Au2CoCu2In2Ni (space group Pmmm), SL with (m, n) = (2, 2) / r2SCAN meta-GGA (remark: not the ground state; doubtful: differences from other cells or methods may come from unequal k-meshes, smearings or other settings) / average distance from each atom to its closest neighbor 2.712 Å / cell length a 4.086 Å / b lattice parameter 4.088 Å / cell length c 14.46 Å / average distance d_avg from Ni to the 14 nearest atoms 2.883 Å / average distance d_avg from Co to the 14 nearest atoms 2.919 Å
GaMo3RhV3 (space group R3), SL with (m, n) = (1, 1) / r2SCAN meta-GGA (remark: doubtful) / average distance from each atom to its closest neighbor 2.479 Å